- LiF(100) facet, ligand transfer F* + SiCl3(CH3) → Cl* + SiFCl2(CH3), which hands Cl to a top Li atom (originally bonded to 5 F), in-plane supercell area: 1.18 nm2: r²SCAN+rVV10 (remark: not checked against measurements; the product has a lower form) energy change of reaction, separated reactants to products after desorption 1.46 eV, energy change on desorption of the gaseous product 0.94 eV
- bare Cu$_2$O (111) substrate, C atom (bonded to O and Mo, and to Cu of the surface) of intact adsorbed Mo(CO)6, at a coverage of 0.81/nm²: r²SCAN ΔSCF on r²SCAN+rVV10 geometries (remark: not checked against measurements; another termination may be more stable; the surface is metastable, as it has a lower form; partly dissociated, with a bond stretched by over 18%; includes a rearrangement of the slab; a bond of the surface opens; less sure, as electrons probably drifted into a level that the hole pulls down) core-electron binding-energy shift of C 1s relative to C bonded to O and Mo in molybdenum hexacarbonyl vapour -1.88 eV, final-state (screening) part of the C 1s shift (relative to C bonded to O and Mo in gaseous hexacarbonylmolybdenum) -2.30 eV
- AlOs (Pm-3m, cubic), Sb diffusing by the vacancy mechanism, on the Os sublattice, in a pair with one Os vacancy: PBEsol on r²SCAN geometries (remark: not checked against measurements; an upper bound; activation energies built on it missed their lab check) 3D migration barrier 3.23 eV, highest saddle-point energy for solute jumps, relative to the most stable solute–vacancy pair 1.39 eV
- reaction C2H4* → 2 CH2* on Al/Cu-terminated θ-CuAl2(101): r²SCAN+rVV10//rev-vdW-DF2 (remark: the same calculation in rev-vdW-DF2 missed its lab check; the saddle has no imaginary mode on a rigid slab) E$_a$ from the adsorbed reactant 0.60 eV, apparent activation barrier, referenced to the gas-phase reactant -0.01 eV
- one Cl adatom on the Se-terminated face of free-standing Janus MoSSe monolayer (2H phase): HSE06 (remark: a charge is only barely stable; such values missed their lab check) charge-state transition level (+/0) referenced to the VBM 0.08 eV, charge-state transition level (+/0) under the CBM 2.02 eV, vacuum-referenced (+1/0) charge transition level -5.99 eV
- 4H-SiC(000-1):H (one H per top C atom) following adsorption of 12.2 H per square nanometre, reaction H(g) → H(surface), in-plane supercell area: 0.98 nm2: rev-vdW-DF2//r²SCAN+rVV10 (remark: r2SCAN+rVV10 missed its lab check on metals; a rebuilt layer, which a real surface needn't reach; on the hexagonally stacked one of this polytype's two terraces) mean energy change of the reaction on going from zero to this coverage -2.32 eV
- Pd(111) + 30.5 F/nm² (adsorbed on the bare surface), in-plane supercell area: 0.79 nm2: RPBE//r²SCAN+rVV10 (remark: a rebuilt layer, which a real surface needn't reach; its electronic state is in doubt; r2SCAN+rVV10 missed its lab check on level shifts; r2SCAN+rVV10's magnetism here may be an artefact) Φ 6.32 eV, change in work function from the unmodified surface 1.29 eV
- the reaction chd* → cyclo[CH2CHCHCHCHCH]* + H* on Mo(110) precovered with 2.3 acac per nm², 1.75 nm² cell, acac: acetylacetonate, chd: 1,3-cyclohexadiene: harmonic transition-state theory on r²SCAN+rVV10//rev-vdW-DF2 (remark: the same calculation in rev-vdW-DF2 missed its lab check on clean surfaces' barriers; the layer has a lower arrangement that the search missed; any barrier to entering the layer is left out; may be too fast, as any rise to the separated fragments isn't counted) decadic logarithm of the reactive sticking coefficient at 300 °C in the absence of blocking by the layer 0.0